| formula | symmetry | system | functional | C-site substitutional solution enthalpy of P [eV] | solution energy of P on the C site at saturation [eV] | P_C defect relaxation volume ΔV_rel [Å^3] |
|---|---|---|---|---|---|---|
| Ta3C | R-3m, #166 | P as a dilute alloying solute | r2SCAN | -0.08 | 2.59 | 9.7 |
| rock-salt TaC | Fm-3m | dilute P solute | r2SCAN | 1.69 | 2.72 | 10.1 |
| V4AlC3 MAX phase | P63/mmc, #194 | P as a dilute alloying solute | r2SCAN | 1.74 | 3.03 | 10.1 |
| Hf4AlC2 | Cmcm, #63 | P as a dilute alloying solute | PBEsol | -2.27 | 0.80 | 11.0 |
| Nb4AlC3 | P63/mmc, #194 | P as a dilute alloying solute | r2SCAN | 0.67 | 2.57 | 10.5 |
| Nb2C | P-3m1 | dilute P solute | r2SCAN | -0.62 | 2.17 | 9.0 |
| V8C7 | P4332, #212 | P as a dilute alloying solute | r2SCAN | 1.80 | 2.50 | 10.1 |
| hexagonal tungsten carbide | P-6m2, #187 | P as a dilute alloying solute | r2SCAN | 0.64 | 1.49 | 8.3 |
| Zr4AlC2 | Cmcm, #63 | P as a dilute alloying solute | r2SCAN | -2.77 | 0.56 | 11.7 |